crystal; space group; case; functional; remark; result
calcite-type MnCO3; -; +1.5% [0001]/[11-20] shear strain; SevenNet-0 (machine-learned potential); not the ground state; "strain energy 0.227 meV atom⁻¹; shearing stress (τ) 0.450 GPa"
Cu2CoAl; P-3m1; +1.5% uniaxial strain along [0001]; PET-OMat-S (machine-learned potential); -; "strain energy 1.842 meV atom⁻¹; uniaxial normal stress (compression negative) 3.108 GPa"
Pb2HfSnO6; I4/m; +1.6% biaxial strain in the (100) plane; PBEsol; -; "strain energy 6.038 meV atom⁻¹; mean in-plane stress (negative in compression) 4.546 GPa"
Sc2GaN3; Immm; ε_[100] = +1.2%, uniaxial; PBEsol; -; "strain energy 1.776 meV atom⁻¹; uniaxial normal stress (compression negative) 4.569 GPa"
KNaNiF4; Fmm2; -1% biaxial strain in the (001) plane; CHGNet 0.3.0 (machine-learned potential); -; "strain energy 0.884 meV atom⁻¹; mean in-plane stress (negative in compression) -1.016 GPa"
WTaTe4; -; sheet, -1.5% biaxial strain in its plane; MACE-MPA-0 (machine-learned potential); -; "strain energy 5.084 meV atom⁻¹; average in-plane stress (tensile positive) -1.466 N/m"
Mg2Ag3In3; P-6m2; +1.2% biaxial strain in the (0001) plane; PET-OMat-S (machine-learned potential); -; "strain energy 0.966 meV atom⁻¹; mean in-plane stress (negative in compression) 0.597 GPa"
NiCu3Al4; Pmmm; ε_[100] = +1.2%, uniaxial; PBEsol; doubtful; strain energy 0.698 meV atom⁻¹
Sn4S7Se; R3m; +1.5% uniaxial strain along [1-100]; PET-MAD-S 1.6 (machine-learned potential); -; "strain energy 1.187 meV atom⁻¹; uniaxial normal stress (compression negative) 1.038 GPa"
cubic SrTiO3; Pm-3m; -4.5% biaxial strain in the (001) plane, other dimensions held; LAK; -; "strain energy 82.82 meV atom⁻¹; mean in-plane stress (negative in compression) -27.27 GPa"
TaNbO5; P21/m; ε_biax = -4.5% in the (001) plane, all other strains zero; PBEsol; -; "strain energy 94.97 meV atom⁻¹; mean in-plane stress (negative in compression) -26.49 GPa"
beta-TaNO; -; ε_[001] = -1.2%, uniaxial; r2SCAN; -; "strain energy 2.199 meV atom⁻¹; uniaxial normal stress (compression negative) -5.157 GPa"
312 MAX phase Ti3C2Ge; -; (0001) plane strained biaxially by +2.4%; PET-OMAD-S (machine-learned potential); -; "strain energy 15.20 meV atom⁻¹; mean in-plane stress (negative in compression) 8.188 GPa"
ordered ZnS0.5Te0.5; R3m; +2.25% [0001] uniaxial strain, lateral dimensions fixed; PBEsol; -; "strain energy 4.251 meV atom⁻¹; uniaxial normal stress (compression negative) 2.389 GPa"
hcp La; P63/mmc; -0.8% biaxial strain in the (0001) plane; PET-OMat-S (machine-learned potential); -; "strain energy 0.592 meV atom⁻¹; mean in-plane stress (negative in compression) -0.324 GPa"
V2O5; -; atomically thin sheet, uniaxial ε = -1.2% along the shortest lattice translation; PET-OMAD-S+D3(BJ) (machine-learned potential); -; "strain energy 0.880 meV atom⁻¹; σ_2D (uniaxial, tensile positive) -0.803 N/m"
CdSiSeTe2; -; atomically thin sheet, in-plane uniaxial ε = +1%, ⊥ shortest lattice translation, other dimensions kept constant; MACE-MPA-0 (machine-learned potential); -; "strain energy -3.690 meV atom⁻¹; σ_2D (uniaxial, tensile positive) -1.308 N/m"
BaCaTi2O6; Fm-3m; (001) plane strained biaxially by +1.2%; rigid-ion Morse (force field); -; "strain energy 2.631 meV atom⁻¹; mean in-plane stress (negative in compression) 2.836 GPa"
Lu6ZnInC2; P4/mmm; +0.75% shear strain between [001] and [110]; PET-OMat-S (machine-learned potential); -; "strain energy 0.209 meV atom⁻¹; shearing stress (τ) 0.430 GPa"
Hf3ZrS6Se2; Pm; (001) plane strained biaxially by +4.5%; PET-MAD-S 1.6+D3(BJ) (machine-learned potential); -; "strain energy 41.11 meV atom⁻¹; mean in-plane stress (negative in compression) 6.003 GPa"
GaAl3O6; Cm; -1.5% biaxial strain in the (001) plane; PET-MAD-S 1.6 (machine-learned potential); -; "strain energy 5.582 meV atom⁻¹; mean in-plane stress (negative in compression) -6.231 GPa"
monoclinic ZrO2; P21/c; (001) plane strained biaxially by +3%; rigid-ion Morse (force field); -; "strain energy 34.19 meV atom⁻¹; mean in-plane stress (negative in compression) 15.01 GPa"
LuFeCrO4; R3m; ε_[0001] = +3.6%, uniaxial; CHGNet 0.3.0 (machine-learned potential); -; "strain energy 6.646 meV atom⁻¹; uniaxial normal stress (compression negative) 4.515 GPa"
Nb2O5; P21/m; ε_[100] = -1.2%, uniaxial; PET-OMAD-S+D3(BJ) (machine-learned potential); -; "strain energy 0.762 meV atom⁻¹; uniaxial normal stress (compression negative) -1.879 GPa"
ordered Ge0.5Si0.5O2; P21; ε_biax = -3.6% in the (100) plane, all other strains zero; PET-OMat-S (machine-learned potential); -; "strain energy 6.373 meV atom⁻¹; mean in-plane stress (negative in compression) -1.921 GPa"
ordered PbS0.5Se0.5; R-3m; (0001) plane strained biaxially by +4.5%; PET-MAD-S 1.6 (machine-learned potential); -; "strain energy 22.77 meV atom⁻¹; mean in-plane stress (negative in compression) 2.877 GPa"
beta-Li2SO4; -; ε_[010] = -1%, uniaxial; SevenNet-l3i5 (machine-learned potential); -; "strain energy 0.199 meV atom⁻¹; uniaxial normal stress (compression negative) -0.518 GPa"
TiSi3O8; R3m; -4.5% uniaxial strain along [1-100], other dimensions held; PET-OMat-S (machine-learned potential); -; "strain energy -0.217 meV atom⁻¹; uniaxial normal stress (compression negative) -2.286 GPa"
Al5GaP6; P31m; (0001) plane strained biaxially by -1.6%; r²SCAN+D3(BJ)-ATM; -; "strain energy 6.944 meV atom⁻¹; mean in-plane stress (negative in compression) -3.499 GPa"
Zn2GaAl3O8; Cm; -1.5% biaxial strain in the (010) plane; LDA; -; "strain energy 4.437 meV atom⁻¹; mean in-plane stress (negative in compression) -4.568 GPa"
Ti3NbO8; P2/m; (100) plane strained biaxially by +1.5%; PBE; -; "strain energy 3.924 meV atom⁻¹; mean in-plane stress (negative in compression) 3.872 GPa"
shandite-type Ni3Sn2S2; R-3m; (10-10) plane strained biaxially by +1%; PET-OMat-S (machine-learned potential); -; "strain energy 1.299 meV atom⁻¹; mean in-plane stress (negative in compression) 1.213 GPa"